DFT results

hydroxylated wurtzite ZnO(0001), with 5.6 bridging OH per nm², surface Zn atom (bonded to 4 O; 1.3 Å below the adsorbate-free surface's top heavy atom; one of 2 alike) beside the adsorbed product of the step O-H* + ZnMe2 → O-ZnMe* + CH4, coverage 0.92 per nm² by PBEsol ΔSCF on r2SCAN+rVV10 geometries (remark: its lab check passed, but had no case like this; the slab has an unscreened polarization field; the slab's own field lowers the top's lines by roughly 0.2 eV against the substrate's; the product may have lower forms) => binding energy offset of the zinc 2p3/2 photoemission peak from the substrate's own peak 0.29 eV